First-principles data

Compound & Space group & System & Functional & Result \\
\hline
W3Ag & P2/m & - & PBE & formation energy 0.5 eV atom⁻¹ \\
cubic Mn$_{3}$SnC & #221 & -1% biaxial strain parallel to (001) & PBE & atomic volume 12 Å³ per atom \\